Ag-Al compound Ag4Al3 [No. 8], (010) surface, 4.4 Å thick film
functional: DFT-PBEsol
E_vac − E_F: 4.50 eV

K2NaGaAs2 (potassium sodium gallium arsenide), thin film exposing the (010) face, thickness ≈ 7 Å, Cs substituted for the outermost K
functional: HISS
E_vac − E_VBM: 1.83 eV

Cd2SiO4 [Fddd], neutral Cd-on-Si antisite, 28-atom cell
functional: DFT-PBEsol
net spin magnetic moment per cell: 2 μB
highest spin moment of any atom: 0.255 μB

InAl5P2BiAs3 [P1]
functional: DFT-HSE06
remark: doubtful: it includes the strain energy of another functional's geometry
mixing energy relative to InAl5P2Bi4 and InAl5P2As4 in the Cm structure: 10.89 meV/atom

Ag2GeSSe2(010) surface [No. 36], 10.7 Å thick film
functional: DFT-HSE06
EA: 4.31 eV

Zr2PtS6 (zirconium platinum sulfide) [No. 12]
functional: GLLB-SC
calculated band gap: 2.11 eV

ordered NbW0.8Mo0.2(101) surface [No. 123], 12.6 Å thick film
functional: DFT-r2SCAN
E_vac − E_F: 3.85 eV

Gd-Sn compound GdSn2 [No. 63]
functional: DFT-PBEsol
N(E) within ~0.2 eV of E_F: 0.530 states/eV per atom
spin polarization ratio near the Fermi energy: -16.65 %
highest spin moment of any atom: 6.819 μB

Pd-Sn compound Pd5Sn [No. 65], (100) surface, 8.0 Å thick film
functional: DFT-r2SCAN
E_vac − E_F: 4.82 eV

Ca3Ga2Ge2 [Immm], (100) surface, 10.1 Å film
functional: HSEsol
E_vac − E_F: 3.89 eV

VNICl3, substitutional S impurity at the Cl site (site 3 of 3) in a sheet, doped with 16.7% sulfur
functional: DFT-r2SCAN
cell parameter a: 5.981 angstrom
b: 7.871 angstrom
thickness between the outermost atoms: 5.856 angstrom
mean separation between the doped site and its nearest neighbour (NN): 2.277 angstrom
areal strain based on area per atom: 3.791 %

Pt3S2Te2Se2, two-dimensional structure
functional: SCAN
remark: doubtful: it includes the strain energy of another functional's geometry
enthalpy of mixing from the two-dimensional end members Pt3S2Se4 and Pt3S2Te4 of the same structure type: 8.711 meV/atom

ordered Mg0.2Hg0.8Se [No. 22], substitutional P impurity at the Se site (site 1 of 3), site fraction 1/15
functional: AM05
calculated electronic gap between occupied and empty levels: 0.000 eV

TaNb4VC3 [P3m1], B substituting for C (next to 3 Nb and 3 V), 1 in 12
functional: DFT-r2SCAN
cell parameter a: 3.101 angstrom
c lattice constant: 14.71 angstrom
mean dopant–neighbour distance over the 6 closest atoms: 2.179 angstrom
lattice volume change on a per-atom basis: 0.433 %

Ni-Zn-Al compound Ni3ZnAl2 [No. 123]
functional: DFT-r2SCAN
calculated band gap: 0.00 eV

CdHg3S2Te2 [No. 160]
functional: DFT-HSE06
calculated band gap: 0.00 eV

RuNi4Al5 [P4/mmm], (110) surface, 8.3 Å film
functional: r²SCAN+rVV10
N(E) within ~0.2 eV of E_F: 0.544 states/eV per atom

MgC2 [P42/mnm], Ir substituting for Mg, 1 in 16
functional: DFT (LDA)
calculated electronic gap between occupied and empty levels: 0.481 eV

WAl5 [P6322]
functional: r²SCAN+rVV10
N(E) within ~0.4 eV of E_F: 0.173 states/eV per atom

Hf3Zr3Ti2N8 (hafnium zirconium titanium nitride) [No. 8], neutral Zr vacancy (site 2 of 3), 48 atoms per supercell
functional: v2-sregTM
N(E) within ~0.4 eV of E_F: 0.325 states/eV per atom

ordered PtS0.75Se1.25, substitutional Bi impurity at the Pt site (site 4 of 4) in a sheet, doped with 8.33% bismuth
functional: DFT-r2SCAN
remark: doubtful
E_vac − E_VBM: 5.16 eV

TiTa2Ge2 [P4/mbm], (100) surface, 10.1 Å film
functional: DFT-r2SCAN
E_vac − E_F: 4.30 eV

Zr2TiS3Se3 [Cm], sheet, 2 layers
functional: PET-OMat-S+D3(BJ) (machine-learned potential)
cleaving energy: 0.45 J/m2

SnGe2Se6 [No. 15]
functional: PET-MAD-S 1.6+D3(BJ) (machine-learned potential)
shear modulus (VRH average): 13.69 GPa
E_Hill: 34.26 GPa
polycrystalline Poisson's ratio ν (Hill average): 0.251
speed of sound (longitudinal, polycrystalline): 2.908 km/s
S-wave velocity of the polycrystalline material: 1.677 km/s
Θ_D (elastic): 182.6 K